First-principles data

At the DFT-PBE level, MgZnTe2 [P-4m2, no. 115] shows a conduction-band effective mass of 0.14 m0.

At the DFT-PBE level, Be4CuCd [F-43m] shows a unit cell dimension a of 6.322 Å, a D_calc of 5.574 g/cm^3, an average distance from each atom to its closest neighbor of 2.348 Å and a mean interatomic distance between cadmium and its 16 nearest neighbouring atoms of 2.652 Å.

According to PBE0@PBE, CdMgZn2S4 [P3m1, no. 156] has a calculated E_g of 3.5 eV.

According to DFT-PBE, MgVAsP [P-6m2, no. 187] (2 + 2 superlattice) has a density of states N(E) averaged over approximately E_F ± 0.4 eV of 0.435 states/eV per atom, a near-E_F spin polarization of -13.92 % and a largest atomic spin magnetic moment of 0.848 μ_B.

According to DFT-r2SCAN, a 2D slab of zirconium disulfide (two layers, parallel, S over S) has a calculated E_g of 1.3 eV.

According to DFT-PBEsol, Co2PtCu [P2/m] has a net magnetic moment μ of 0.9 Bohr magnetons per atom.

According to DFT-r2SCAN, AlGaB4N6 [Pm, no. 6] (2 + 2 superlattice) has a mean interatomic distance between aluminum and its 4 nearest neighbouring atoms of 1.798 Å and a mean interatomic distance between gallium and its 4 nearest neighbouring atoms of 1.849 Å.

According to DFT (LDA), InGaAl4P2As4 [Pmm2, no. 25] (1 + 1 superlattice) has a m_h* (harmonic average over directions) of 0.199 m0.